formula  symmetry  system  method  remark  result
zinc-blende Si0.5Ge0.5  -  rhodium-for-silicon substitution (Rh_{Si}), atomically ordered alloy, net magnetization 1 μB/cell (q = 0), 0 μB/cell (q = -1)  DD-r²SCAN  the same atoms are lower as another defect  charge-state transition level (0/-1) referenced to the VBM 0.81 eV; charge-state transition level (0/-1) under the CBM 0.29 eV
gas-phase ion-pair formation e⁻ + GeH2(tBu) → GeH2⁻ + tBu⁺ + e⁻  -  -  B2GP-PLYP-D3(BJ)//ωB97X-D3(BJ)  not checked against measurements  thermodynamic energy threshold E_thr at 0 K 7.55 eV
the reaction CH3NH* → CH2NH* + H* on Si-terminated NbSi2(10-12)  -  -  r²SCAN+rVV10//rev-vdW-DF2  the same calculation in rev-vdW-DF2 missed its lab check  Ea from the adsorbed reactant 1.31 eV
clean Ru(0001) surface  -  reaction HfCpCl3 → C5H4Cl3Hf* + H* (by C-H scission; HfCpCl3 = trichloro(cyclopentadienyl)hafnium) at a full inhibitor layer of acetic acid (bound by AcOH → C2H3O2* + ½ H2; 7.6 per nm²), lateral cell area: 1.57 nm²  r²SCAN+rVV10  not checked against measurements; a surface atom is drawn up, over an unknown barrier; from a constrained structure, not a true saddle; the inhibitors move aside, over an unknown barrier  ΔE‡ relative to the separated reactants 6.08 eV; activation energy Ea referenced to the adsorbed state 6.54 eV; inhibitor-induced shift in transition-state energy (inhibited minus uninhibited surface, each at its best site) 8.60 eV
BiCl3/hydroxylated α-Al2O3(0001), bridging OH density 15.3 nm⁻²  -  molecular adsorption, coverage 0.73 nm⁻²  r²SCAN+rVV10  -  shortest Bi_ads–O_surf bond distance 2.45 Å; shortest donor-H-to-acceptor distance in O-H···Cl hydrogen bonds from the surface 2.12 Å; largest Bi-Cl bond length change, adsorbed minus free molecule 0.282 Å
Ti(N(CH3)2)4 adsorbed on a (110)-oriented, aluminum-terminated Al3Ti substrate  -  -  optB88-vdW//rev-vdW-DF2  the same calculation in rev-vdW-DF2 missed its lab check  adsorption energy (negative values indicate binding) -1.66 eV; energy of formation from Ti(s), CH4(g), NH3(g) and H2(g) 3.80 eV
gaseous CoI2  -  name: cobalt diiodide  ωB97M-V//ωB97X-D3(BJ)  not checked against measurements; a ground state's spin is unsure  adiabatic ionisation energy 9.69 eV
wolfram  Pm-3n  ruthenium in an interstitial position (Ru_{i})  r2SCAN  -  QTAIM atomic charge q(Ru) -1.07 e; Ru site moment, m(Ru) 0.0 μB; relaxation volume 21.4 Å^3; nearest Ru–W separation 2.32 Å
amorphous HfO2 with 6.7 OH/nm²  -  reaction Hf(NMe2)4 → HfC8H24N4(H)* (in which the surface's O-H bond parts, with what it took from the surface in brackets; Hf(NMe2)4 = tetrakis(dimethylamido)hafnium) at a full inhibitor layer of acetylacetone (enol) (bound by Hacac + OH* → C5H7O2* + H2O; 3.3 per nm²), less one molecule per cell,, lateral cell area: 1.19 nm²  optB88-vdW//r²SCAN+rVV10  not checked against measurements; from a constrained structure, not a true saddle; one patch of a glass that a learned potential made; the top may be a constrained point on the way into the layer  ΔE‡ relative to the separated reactants -0.55 eV; inhibitor-induced shift in transition-state energy (inhibited minus uninhibited surface, each at its best site) 1.72 eV
isolated slab with 4 metal-atom layers built from bulk ferroelectric Pca21 ZrO2 in the (100) orientation  -  polar axis along c, clean surfaces  one-shot HSE06 on r²SCAN+rVV10 orbitals and geometries  not checked against measurements; it may have no barrier to the lower form; only metastable; the k-mesh can miss a band edge  ionization energy of the surface with the higher vacuum level 8.15 eV; ionization energy of the surface with the lower vacuum level 7.81 eV; EEA on the high-vacuum-level side of the film 3.45 eV; electron affinity (EA) on the lower-vacuum-level side 3.11 eV; calculated bandgap energy (counting any surface states) 4.7 eV
zinc-blende aluminium antimonide  -  hydrogen in an interstitial position (H_{i})  r²SCAN+rVV10  -  QTAIM charge of the H atom with the defect in the +1 charge state -0.57 e; QTAIM charge of the H atom with the defect in the -1 charge state -0.84 e
fluorinated ZnO(10-10) in the wurtzite structure, 11.9×10¹⁴ F/cm²  -  ligand transfer F* + Al(CH3)3 → CH3* + AlF(CH3)2, which hands CH3 to a top Zn atom (originally bonded to 4 F and 1 O), lateral cell area of 1.34 nm²  r²SCAN+rVV10  this method missed its lab check on barriers; a higher saddle may lie on the way; a lower path may exist; the saddle may be that of another motion; the surface is metastable, as it has a lower form  activation energy Ea, referenced to the adsorbed state 0.11 eV; saddle-point energy relative to the separated reactants -1.18 eV; transition-state energy relative to the adsorbed products 0.96 eV; overall energy barrier, desorption included (largest energy rise from any state to any later state) 1.61 eV
appearance of H⁺ from gaseous C2H3 under electron impact (co-products: CH2C + 2 e⁻)  -  parent molecule: vinyl radical  PBE0-D3(BJ)//ωB97X-D3(BJ)  not checked against measurements  thermodynamic energy threshold E_thr at 0 K 17.17 eV
beta-trisilicon tetranitride  -  boron–carbon defect pair (B_{Si}–C_{N}), lowest-energy configuration for each charge state  r2SCAN  the supercell may bias an open shell's anisotropy; not checked against measurements  lowest of the three principal elastic dipole components, charge +1, Fermi level pinned to the VBM (positive = lattice dilation) -24.6 eV; middle principal elastic dipole moment at charge +1, Fermi level at VBM (sign convention: positive expands the crystal) 2.9 eV; largest principal elastic dipole component, q = +1, Fermi level referenced to and set at the VBM (positive sign for lattice dilation) 8.7 eV
InCl2⁻ formation from gaseous InCl2(AsH3) by electron-induced dipolar dissociation with loss of AsH3⁺  -  -  CCSD(T)//ωB97X-D3(BJ)  not checked against measurements  thermodynamic energy threshold E_thr at 0 K 6.67 eV
the reaction CH3CHC* → CH2CHC* + H* on Si-terminated IrSi(011) (axes b < a < c)  -  -  optB88-vdW//rev-vdW-DF2  the same calculation in rev-vdW-DF2 missed its lab check  Ea from the adsorbed reactant 0.97 eV